Simulation summary

interstitial F in amorphous In-Ga-Zn oxide (In:Ga:Zn = 4:1:1), mean over 3 sites with 3 In around the defect's anion, Fermi level at the conduction band minimum, against ½F2 / hybrid DFT (HSE06) (remark: a learned potential made the glass; not checked against measurements) / E^f (q = -1) -2.81 eV
Sc(cyclo[CCHCHCHCH]) adsorbed on Al/Sc-terminated Al3Sc(111) / optB88-vdW//rev-vdW-DF2 (remark: the same calculation in rev-vdW-DF2 missed its lab check) / energy of formation from Sc(s), CH4(g) and H2(g) 4.10 eV